tetragonal Ni2PtSi [I4/mcm]
functional: PBEsol with the coupling to phonons
Sommerfeld coefficient γ: 2.50 mJ/(mol K²)

cubic Li3Zn [Fm-3m]
functional: PBEsol with the coupling to phonons
Sommerfeld coefficient γ: 7.53 mJ/(mol K²)

hexagonal NbBeSi [P-6m2]
functional: PBEsol with the coupling to phonons
Sommerfeld coefficient γ: 3.31 mJ/(mol K²)

hexagonal TlInBi [P6_3/mmc]
functional: PBEsol with the coupling to phonons
Sommerfeld coefficient γ: 6.62 mJ/(mol K²)